Calculated properties

amorphous Ga-Zn oxide (Ga:Zn = 5:1), Zn atom (bonded to 4 O; 3.66 Å from the defect) at an O vacancy holding two H (charge 0; as two H on metals; the missing O was bonded to 3 Ga; nearest metals Ga at 1.6 Å, Ga at 2.0 Å, Ga at 2.1 Å, Ga at 3.5 Å and Ga at 3.5 Å) by HSE06 on r2SCAN geometries (remark: such values missed their lab check; a learned potential made the glass) -> ⁶⁷Zn C_Q -29.5 MHz
a 6-atom Au cluster on bare MgO(100), lowest form found, unreacted with the surface by r2SCAN+rVV10 (remark: this method missed its lab check; a larger cell may hold a lower, longer shape) -> Eb/n relative to isolated adatoms (positive = attractive) 1.25 eV, E_f/atom, referenced to the bulk metal 1.22 eV, average binding energy per atom of the supported cluster, free-atom reference (positive = bound) 2.60 eV, reaction energy for dissociation into adsorbed fragments of 4 and 2 atoms 1.38 eV, reaction energy for dissociation into adsorbed fragments of 3 and 3 atoms 2.62 eV
bixbyite In2O3 (No. 206), O self-interstitial next to the O self-interstitial (O_i–O_i), charge +1, spin 1/2, about C1 symmetry, nucleus: In with 6 O at 2.11 to 2.24 Å, 4.63 Å from the atom with the most spin by DD-PBE0 on HSE06 geometries (remark: the isotropic part lacks core polarization) -> isotropic hyperfine coupling constant a_iso for ¹¹⁵In -6.07 MHz, ¹¹⁵In dipolar hyperfine coupling T (A∥ = A_iso + 2T) 0.27 MHz
SiCl2_ad → SiCl_ad + Cl_ad on IrSi (011) (Si-terminated, axes b < a < c) by rev-vdW-DF2 (remark: this method missed its lab check) -> activation energy (Ea) relative to the adsorbed reactant state 0.36 eV, energy of the activated complex relative to the reactant in the gas phase -2.68 eV
gas-phase dissociative electron attachment e⁻ + Hf(CH2SiMe3)Cl3 → HfCl3⁻ + CH2SiMe3 by r2SCAN-D4//ωB97X-D3(BJ) (remark: not checked against measurements) -> thermochemical onset at 0 K 2.26 eV
cleavage of the Si–N bond of the silicon nitride cluster model SiH(OH)2-NHSiH3 by HF in aqueous solution, with 3 extra explicit water molecules and 1 M etchant, via an associative route by LC-ωPBE-D3(BJ)/SMD//B3LYP-D4 (remark: this method missed its lab check; the change with temperature is unreliable; ωB97M-V's Si-N barriers are far below those from measured etch rates) -> log10 k (Eyring, per bond, k in s⁻¹, 80 °C, 1 M etchant) 3.9
pseudomorphic Fe film on Pt(100) by r2SCAN+rVV10 (remark: this method missed its lab check on wetting) -> energy change per atom on transferring metal from its unstrained bulk to monolayer 1 (negative when it wets) -0.19 eV, first-monolayer wetting energy per unit area relative to the bulk metal (negative = wetting) -0.40 J/m^2, adsorption energy per atom of the first monolayer, free-atom reference (positive = exothermic) 5.08 eV, energy of the substrate-capped first monolayer relative to the uncapped overlayer, per film atom -0.93 eV
amorphous InGaZnO4 cooled from the melt at 270 K/ps, O atom (bonded to 2 In and 2 Zn; 2.82 Å from the defect) at an O vacancy (charge +2; the missing O was bonded to 2 In and 1 Zn; nearest metals Zn at 2.0 Å, In at 2.0 Å, In at 2.6 Å, Ga at 3.1 Å and Ga at 3.2 Å) by r2SCAN (remark: such values missed their lab check; a learned potential made the glass) -> oxygen-17 quadrupolar coupling C_Q 3.44 MHz, EFG asymmetry parameter η 0.58
H-terminated Si(100)-(2×1) (one H per dimer atom), band of the C-C stretch of CH bonded to two C and Ru (mixed with the skeletal bend at Ru bonded to five C and three Si; the lower in wavenumber of 2 such; one mode per cell) at the reacting site after the step Si-H* + RuCp2 → Si-Ru(C5H5)* + CpH, A_cell = 1.2 nm² by rev-vdW-DF2 (remark: the product may have lower forms) -> ω_harm 1096 cm-1
fluorinated monoclinic HfO2(-111) surface with 18.3 F atoms per nm², one impact of a neutral 5 eV Cl atom, projectile launched perpendicular to the surface, aimed to miss fluorine at height 1.0 Å by 1.14 Å and hafnium at depth 0.5 Å by 1.30 Å, 0 K substrate, negative depths lie above the highest host atom by r2SCAN molecular dynamics (remark: one trajectory, not a mean) -> projectile nearest-neighbour distance after 93.8 fs 2.28 angstrom, projectile nearest-neighbour distance after 129.8 fs 2.36 angstrom, projectile nearest-neighbour distance after 171.8 fs 2.30 angstrom, projectile nearest-neighbour distance after 213.8 fs 2.59 angstrom, projectile nearest-neighbour distance after 255.8 fs 3.05 angstrom, projectile nearest-neighbour distance after 294.8 fs 3.12 angstrom
heavily doped Ge (Fd-3m) with Sb substituting for 1.56% of the host atoms (6.8×10²⁰ cm⁻³), regularly spaced neutral dopants, constrained to the pristine r2SCAN cell, no SO coupling, CBM assigned to the L point by LAK on r2SCAN geometries (remark: the same calculation in HSE06 missed its lab check) -> calculated dopant-induced band-gap change ΔEg between host-derived band edges -0.008 eV
amorphous SiO2 after drying, with 1.4 free OH/nm² and exposed, strained Si centers, C atom (in C4F6; bonded to 2 F and C, and to O of the surface) of reacted hexafluorobutadiene (inserted into a surface Si-O bond), surface concentration Γ = 0.69 nm⁻² by HSE06 ΔSCF on r2SCAN+rVV10 geometries (remark: its lab check passed, but had no case like this; one small patch, and a learned potential made the glass; the surface is metastable, as it has a lower form; other products may be lower) -> carbon 1s ionisation energy referred to the adsorbate-free surface's vacuum level after calibration against a single measured line 297.57 eV
gaseous Co(EtCp)H, name: (ethylcyclopentadienyl)hydridocobalt by ωB97M-V//ωB97X-D3(BJ) (remark: the doublet is spin-contaminated, so the true gap may differ much) -> relative electronic energy of the doublet state (quartet = 0) 0.64 eV
CFCO on Ru(0001) by rev-vdW-DF2 -> d_min(O–Ru), adsorbate O to surface Ru 2.19 angstrom, d_min(C–Ru), adsorbate C to surface Ru 2.11 angstrom, O–C bond length in the adsorbate 1.28 angstrom, C–C bond distance in the adsorbate 1.46 angstrom, C–F bond length in the adsorbate 1.36 angstrom
aqueous cleavage of the Sb-O bond of Sb(OH)2-OSb(OH)2 (a cluster model of the native oxide of a III-V compound of Sb) by OH⁻, with 3 extra explicit water molecules and 1 M etchant, via an associative route by LC-ωPBE-D3(BJ)/SMD//B3LYP-D4 (remark: this method missed its lab check) -> Gibbs free energy of the reactant complex relative to the separated reactants at 25 °C 4.6 kJ mol⁻¹, relative Gibbs energy of TS1 (Sb-O bond forming and H transfer, 25 °C, separated reactants taken as zero) 28.3 kJ mol⁻¹, Gibbs free energy of the intermediate (adduct) relative to the separated reactants at 25 °C 14.4 kJ mol⁻¹, Gibbs energy of the second transition state relative to the separated reactants (Sb-O forms and Sb-O breaks, 25 °C) 27.7 kJ/mol, ΔG(separated reactants → product complex) at 25 °C 18.4 kJ mol⁻¹
amorphous SiO2 on amorphous InGaZnO4, O atom (bonded to 2 Ga at 1.84 Å and 1 In at 2.34 Å; 1.7 Å from the defect's centre; 3.9 Å into the amorphous InGaZnO4 from the interface) at a Ga vacancy with added H (charge -2; 2.9 Å into the amorphous InGaZnO4 from the interface) in a stack by HSE06 ΔSCF (remark: atoms' shifts narrowly missed their lab check; one small model of the interface; includes a wider rearrangement of the stack) -> O 1s XPS peak shift toward higher binding energy from the average position inside the amorphous InGaZnO4 before the defect is introduced -0.40 eV